Crystal, Symmetry, System, Theory, Remark, Result
CaGa2P2O7, R32, -, DFT-PBEsol, -, me* 1.05 m₀
RbCuMnTe2, Imm2, "neutral Mn vacancy (V_Mn), simulation box of 30 atoms", DFT-PBEsol, doubtful: it relaxed to a cell whose proportions differ from the given one's by over 8%, total spin moment per cell 3.248 μB; maximum atom-resolved spin moment 3.810 μB
Pt4NiAu, P4/mmm, -, WC, doubtful: it includes the strain energy of another functional's geometry, enthalpy of formation 0.00 eV per atom
B1 tantalum(IV) carbide, -, "Fe incorporated on the Ta sublattice (Fe_Ta), substituted fraction x = 1/16", HSEsol, -, density of states within about 0.4 eV of the Fermi energy 0.281 states/eV per atom; spin polarization near the Fermi level 0.61 %; maximum atom-resolved spin moment 3.672 μB
MgMoF6, C2/m, "two-dimensional structure, 2L", r2SCAN+D3(BJ)-ATM, -, E_vac − E_CBM 6.05 eV
Ta2WCu, P4/mmm, -, DFT-PBEsol, -, compression modulus 224 GPa
(101)-oriented Ca5Pd4Ag surface, P4/mmm, 13.7 Å thick layer, DFT-HSE06, doubtful: it includes the strain energy of another functional's geometry, surface energy 1.10 J/m^2
PdZn7, Fm-3m, "Mg incorporated on the Zn sublattice (Mg_Zn) (next to 12 Zn), substituted fraction x = 1/28", DFT-r2SCAN, -, a 7.665 angstrom; mean dopant–neighbour distance over the 12 closest atoms 2.765 angstrom; relative variation of the volume per atom 1.095 %
hexagonal barium metatitanate, -, "Sc incorporated on the Ti sublattice (Sc_Ti) (site 1 of 2), substituted fraction x = 1/6", r2SCAN+D3(BJ), doubtful: the cell's symmetry or starting geometry may have kept it from a lower structure, substitution energy 1.31 eV
InTeS, Cmcm, "Sb incorporated on the Te sublattice (Sb_Te), substituted fraction x = 1/12", DFT-r2SCAN, -, density of states within about 0.4 eV of the Fermi energy 0.166 states/eV per atom
ordered In2S1.5Se1.5, Pm, -, MS-B86bl, -, calculated largest spacing between adjacent energy levels near the Fermi level 0.707 eV; calculated energy gap between occupied and unoccupied states 0.707 eV
(100)-oriented GdCu2Ge2 surface, I4/mmm, 4.0 Å thick layer, DFT-HSE06, -, calculated band-gap energy 0.00 eV
(11-20)-oriented MgPb2SSe2 surface, P3m1, 10.2 Å thick layer, DFT-r2SCAN, -, E_vac − E_CBM 3.37 eV
HfNbZr2Ti4As4, Amm2, -, DFT-PBEsol, -, compression modulus 157 GPa
Sc3NiAu2, P4/mmm, "Cu incorporated on the Ni sublattice (Cu_Ni), substituted fraction x = 1/4", DFT-r2SCAN, -, density of states within about 0.4 eV of the Fermi energy 0.704 states/eV per atom
ordered In0.25Ga0.75P0.25As0.75, R3m, "Pb incorporated on the In sublattice (Pb_In), substituted fraction x = 1/4", DFT-r2SCAN, -, a 4.063 angstrom; lattice parameter c 40.08 angstrom; mean dopant–neighbour distance over the 4 closest atoms 2.680 angstrom; relative variation of the volume per atom 1.586 %
(10-10)-oriented MgSc2SnO6 surface, P-3m1, 8.7 Å thick layer, DFT-HSE06, -, calculated band-gap energy 2.85 eV
Ca3Ga3Si, P-1, "neutral Ga vacancy (V_Ga) (next to 2 Ga), simulation box of 28 atoms", DFT-r2SCAN, -, density of states within about 0.4 eV of the Fermi energy 0.479 states/eV per atom
WC-type hafnium monosulfide, P-6m2, "Cl incorporated on the S sublattice (Cl_S), substituted fraction x = 1/18", DFT-r2SCAN, -, density of states within about 0.4 eV of the Fermi energy 0.240 states/eV per atom
(11-20)-oriented KPbP surface, P6_3mc, 8.3 Å thick layer, SevenNet-l3i5 (machine-learned potential), -, surface energy 0.31 J/m^2
Ca2Cu3, -, "(10-10)-oriented film, ~11 Å thick, outermost Ca replaced by Li", DFT-r2SCAN, doubtful, density of states within about 0.2 eV of the Fermi energy 0.595 states/eV per atom
USb, Fm-3m, "neutral U-on-Sb antisite, 32-atom cell", DFT-r2SCAN, doubtful, density of states within about 0.4 eV of the Fermi energy 1.198 states/eV per atom; spin polarization near the Fermi level 69.66 %; total spin moment per cell 35.04 μB; maximum atom-resolved spin moment 2.545 μB
ordered Y3GeSe1.5S0.5, P-1, "neutral Ge vacancy (V_Ge), simulation box of 36 atoms", DFT-r2SCAN, -, density of states within about 0.4 eV of the Fermi energy 0.338 states/eV per atom
Zn-kapellasite (H6Cu3ZnO6Cl2), -, "neutral H vacancy (V_H), simulation box of 36 atoms", DFT-r2SCAN, -, total spin moment per cell 5 μB; maximum atom-resolved spin moment 0.705 μB